{"compound": "BaAgScSe₃", "space_group": "Cmcm", "method": "DD-r2SCANH with spin-orbit coupling", "bandgap difference (lowest direct − fundamental, DD-r2SCANH) [eV]": 0.27}
{"compound": "NaAlO₂ (sodium aluminate)", "space_group": "Cm", "method": "DD-r2SCANH", "bandgap difference (lowest direct − fundamental, DD-r2SCANH) [eV]": 0.13}
{"compound": "Cs₂GaTaSe₄S", "space_group": "P2₁", "method": "DD-r2SCANH with spin-orbit coupling", "bandgap difference (lowest direct − fundamental, DD-r2SCANH) [eV]": 0.00}
{"compound": "ScAlF₆", "space_group": "R3̄", "method": "DD-r2SCANH", "bandgap difference (lowest direct − fundamental, DD-r2SCANH) [eV]": 0.00}
{"compound": "Ba₂ZrNbO₆", "space_group": "R3̄m", "method": "DD-r2SCANH with spin-orbit coupling", "bandgap difference (lowest direct − fundamental, DD-r2SCANH) [eV]": 0.32}
{"compound": "Mg₃Si₂Te₆", "space_group": "P3̄1c", "method": "DD-r2SCANH with spin-orbit coupling", "bandgap difference (lowest direct − fundamental, DD-r2SCANH) [eV]": 0.00}
{"compound": "Rb2Sc2Te3S", "space_group": "R3m", "method": "DD-r2SCANH with spin-orbit coupling", "bandgap difference (lowest direct − fundamental, DD-r2SCANH) [eV]": 0.54}
{"compound": "NaCuS", "space_group": "P63/mmc", "method": "DD-r2SCANH with spin-orbit coupling", "bandgap difference (lowest direct − fundamental, DD-r2SCANH) [eV]": 0.00}
{"compound": "GaBF4", "space_group": "P213", "method": "DD-r2SCANH with spin-orbit coupling", "bandgap difference (lowest direct − fundamental, DD-r2SCANH) [eV]": 0.00}
{"compound": "ZnBe₂Se₃", "space_group": "Cc", "method": "DD-r2SCANH with spin-orbit coupling", "bandgap difference (lowest direct − fundamental, DD-r2SCANH) [eV]": 0.42}
{"compound": "Zr(TeO3)2", "space_group": "P21/c", "method": "DD-r2SCANH with spin-orbit coupling", "bandgap difference (lowest direct − fundamental, DD-r2SCANH) [eV]": 0.27}
{"compound": "SrZrN₂", "space_group": "R3̄m", "method": "DD-r2SCANH with spin-orbit coupling", "bandgap difference (lowest direct − fundamental, DD-r2SCANH) [eV]": 0.53}
{"compound": "cubic strontium titanate", "method": "DD-r2SCANH with spin-orbit coupling", "bandgap difference (lowest direct − fundamental, DD-r2SCANH) [eV]": 0.35}
{"compound": "In₂Se₂S", "space_group": "I4₁md", "method": "DD-r2SCANH with spin-orbit coupling", "bandgap difference (lowest direct − fundamental, DD-r2SCANH) [eV]": 0.00}
{"compound": "HfZrSi₂O₈", "space_group": "I4̄m2", "method": "DD-r2SCANH with spin-orbit coupling", "bandgap difference (lowest direct − fundamental, DD-r2SCANH) [eV]": 0.40}
{"compound": "Ta₂Ru₂SnTe", "space_group": "I4̄2d", "method": "DD-r2SCANH with spin-orbit coupling", "bandgap difference (lowest direct − fundamental, DD-r2SCANH) [eV]": 0.10}
{"compound": "LiPa₃O₈", "space_group": "I4/mmm", "method": "DD-r2SCANH with spin-orbit coupling", "bandgap difference (lowest direct − fundamental, DD-r2SCANH) [eV]": 0.00}
{"compound": "Cu₂InGaS₄", "space_group": "I4̄2m", "method": "DD-r2SCANH with spin-orbit coupling", "bandgap difference (lowest direct − fundamental, DD-r2SCANH) [eV]": 0.00}
{"compound": "LaCdON", "space_group": "R3̄m", "method": "DD-r2SCANH with spin-orbit coupling", "bandgap difference (lowest direct − fundamental, DD-r2SCANH) [eV]": 0.05}
{"compound": "ZnBeAlPN₄", "space_group": "Pc", "method": "DD-r2SCANH with spin-orbit coupling", "bandgap difference (lowest direct − fundamental, DD-r2SCANH) [eV]": 0.31}
{"compound": "CsSb₂O₄(PO₄)", "space_group": "C2/m", "method": "DD-r2SCANH with spin-orbit coupling", "bandgap difference (lowest direct − fundamental, DD-r2SCANH) [eV]": 0.15}
{"compound": "Rb3TlCu2Nb2O2Te6", "space_group": "P21", "method": "DD-r2SCANH with spin-orbit coupling", "bandgap difference (lowest direct − fundamental, DD-r2SCANH) [eV]": 0.04}
{"compound": "CuMg₂InSe₄", "space_group": "Cm", "method": "DD-r2SCANH with spin-orbit coupling", "bandgap difference (lowest direct − fundamental, DD-r2SCANH) [eV]": 0.00}
{"compound": "Sr₂CaMoO₆", "space_group": "P2₁/c", "method": "DD-r2SCANH with spin-orbit coupling", "bandgap difference (lowest direct − fundamental, DD-r2SCANH) [eV]": 0.04}